First-principles data

1. diffusion of the interstitial H along the coincidence interface of Si-terminated CoSi2(111) with N-terminated WC-type TaN(0001), periodic interface cell with 7:12 surface cells, 10.9° between the lattices, TaN strain -2.2% × -2.2%: r2SCAN meta-GGA (remark: this method missed its lab check; an idealized interface; a lower structure may exist; the clean interface may be only metastable) defect segregation energy, E_seg, from the CoSi2 bulk to the boundary (negative for attraction) -0.91 eV
2. diffusion of the pair of substitutional P and a vacancy on Si sites along the Σ11 (113)[1-10] symmetric tilt grain boundary in fluorite CoSi2: RPBE (remark: not checked against measurements) defect segregation energy, E_seg, from the CoSi2 bulk to the boundary (negative for attraction) -1.31 eV